Simulation summary

With r2SCAN meta-GGA, we obtain for Cu7Ag (C2/m) an interband ε2 (0.5 eV) of 13, an interband ε2 (0.75 eV) of 3.8, an interband ε2 (1 eV) of 1.5, an interband ε2 (1.25 eV) of 0.78, an interband ε2 (1.5 eV) of 0.52 and an interband ε2 (2 eV) of 6.9.

Calculations on YZnGa2Al (I-4m2) with r2SCAN meta-GGA (remark: metallic, and in good metals electrons carry most of the heat) yield a bulk over shear modulus of 2.21, a longitudinal sound speed of 4.86 km/s, a transverse sound speed of 2.59 km/s, a mean sound speed of 2.89 km/s, a Debye temperature of 326 K and a minimum lattice thermal conductivity of 0.80 W/(m K).

With r2SCAN meta-GGA, we obtain for CdGaAsS (R3m) a shear modulus of 30.9 GPa, a Young's modulus of 80.1 GPa, a Poisson ratio of 0.30, a density of 5.02 g/cm³, a hydrostatic bulk modulus of 65.7 GPa and a universal anisotropy index of 0.73.

Calculations on Sc2CoAl4Si2 (I4/mmm) with r2SCAN meta-GGA yield a bulk modulus of 110 GPa.